KGdThTe6 (space group Amm2)
functional: HSE06
calculated smallest valence-to-conduction band separation at the same k-point: 0.53 eV

ordered Hf0.75Zr0.25O2 (space group P2)
functional: HSE06
calculated smallest valence-to-conduction band separation at the same k-point: 6.25 eV
bandgap calculated with spin–orbit coupling (SOC): 6.22 eV

SrTiSi2O7 (space group Cmcm)
functional: r2SCAN
calculated smallest valence-to-conduction band separation at the same k-point: 4.32 eV

Sc2Ge2O7 (space group P21/c)
functional: r2SCAN
calculated smallest valence-to-conduction band separation at the same k-point: 4.86 eV

Ba2Bi2O5 (space group P21/c)
functional: HSE06
calculated smallest valence-to-conduction band separation at the same k-point: 3.00 eV
bandgap calculated with spin–orbit coupling (SOC): 2.81 eV

rock-salt ZnO
functional: r2SCAN+rVV10
calculated smallest valence-to-conduction band separation at the same k-point: 3.06 eV
experiment: ZnO (wurtzite, P63mc): band gap = 3.35 eV (300 K, direct)

Ca2(O2)F2 (space group C2/m)
functional: HSE06
calculated smallest valence-to-conduction band separation at the same k-point: 6.32 eV

ordered Mg0.2Zn0.8Se (space group I-4)
functional: HSE06
calculated smallest valence-to-conduction band separation at the same k-point: 2.65 eV
bandgap calculated with spin–orbit coupling (SOC): 2.51 eV